Formula	Symmetry	Case	Functional	net magnetic moment of the simulation cell (spin only) [μB]	Maximum local spin moment [μB]
Ca3VN3	Cmcm, orthorhombic	Pb at the vanadium position, 1 in 4	r²SCAN	1	0.388